First-principles data

Calculations on a single molybdenum adatom on Ta(110) whose surface layer is a quarter Ga with RPBE (remark: not checked against measurements; the added element's arrangement is assumed) yield a lowest hopping diffusion barrier of 1.304 eV and an energy barrier for the exchange mechanism with a surface atom of 0.996 eV. With RPBE, we obtain for a single Au adatom on a pseudomorphic monolayer Au film on Ru(0001) (remark: not checked against measurements; the added element's arrangement is assumed) a lowest hopping diffusion barrier of 0.068 eV. Calculations on a single Zn adatom on a pseudomorphic monolayer Zn film on Cu(100) with r2SCAN+rVV10 (remark: not checked against measurements; the added element's arrangement is assumed) yield a lowest hopping diffusion barrier of 0.254 eV and an energy barrier for the exchange mechanism with a surface atom of 0.108 eV. Calculations on a single W adatom on W(110) with 25% of the surface-layer atoms replaced by Pd with DFT-PBEsol (remark: not checked against measurements; the added element's arrangement is assumed) yield a lowest hopping diffusion barrier of 1.447 eV and an energy barrier for the exchange mechanism with a surface atom of 0.960 eV. Calculations on a single W adatom on a pseudomorphic monolayer W film on Mo(110) with RPBE (remark: not checked against measurements; the added element's arrangement is assumed) yield a lowest hopping diffusion barrier of 0.888 eV. With DFT-PBEsol, we obtain for a lone ruthenium adatom on a pseudomorphic Pt monolayer film on Ir(111) (remark: not checked against measurements; the added element's arrangement is assumed) a lowest hopping diffusion barrier of 0.169 eV.